aqueous [Ta(C2H4O2)(OH)4]⁻, distorted octahedral, singlet, ligand bound by 2 alcohol O; ligand, in any protonation state: ethylene glycol by ωB97M-V/SMD//B3LYP-D4 with no outer waters -> partial charge on Ta from IAO population analysis 1.95 e, intrinsic atomic orbital charge on the ethylene glycol ligand -0.96 e, mean partial charge per coordinated hydroxide in the intrinsic atomic orbital basis -0.50 e, IAO partial charge of the most positively charged hydrogen atom 0.398 e